DFT results

| Compound | Case | Method | Remark | Ground-state IAO charge of O [e] |
|---|---|---|---|---|
| amorphous InGaZnO$_{4}$ capped with amorphous SiO$_{2}$ (model no. 2) | O atom (bonded to 2 Ga at 1.84 to 1.86 Å and 1 Zn at 2.06 Å; 2.6 Å from the defect's centre; 3.3 Å into the amorphous InGaZnO4 from the interface) at an O vacancy with 2 N in place of 2 O beside it (charge +5; spin moment 1 μB; 4.0 Å into the amorphous InGaZnO4 from the interface) in a stack | HSE06 hybrid DFT | one small model of the interface; includes a wider rearrangement of the stack; an unsure alignment; atoms move off their sites; the defect has rebonded away from its first site | -0.89 |
| SiO$_{2}$/Si(001) (biaxial strain: 1.5%, compressive) | O atom (bonded to 2 Si at 1.61 to 1.67 Å with an angle of 135°; 3.3 Å from the defect's centre; 0.8 Å into the amorphous SiO2 from the interface) at a Si dangling bond (backed by three Si) (charge -1; 0.5 Å into the Si from the interface) in a stack | HSE06 hybrid DFT | one small model of the interface | -0.90 |
| SiO$_{2}$/GaN (polar faces) | O atom (bonded to 1 Si at 1.59 Å and 1 Ga at 1.81 Å with an angle of 125°; 4.3 Å from the defect's centre; 1.0 Å into the amorphous SiO2 from the interface at the Ga face (0001) of GaN) at an N vacancy with added O (charge -1; 1.4 Å into the GaN from the interface at the Ga face (0001) of GaN) in a stack | HSE06 hybrid DFT | one small model of the interface | -0.87 |
| monoclinic HfO$_{2}$(001)/amorphous SiO$_{2}$ stack | O atom (bonded to 2 Si at 1.62 to 1.65 Å with an angle of 109°; 5.3 Å from the defect's centre; 2.0 Å into the amorphous SiO2 from the interface) at an O vacancy (charge 0; 6.2 Å into the amorphous SiO2 from the interface) in a stack | HSE06 hybrid DFT | one small model of the interface | -0.91 |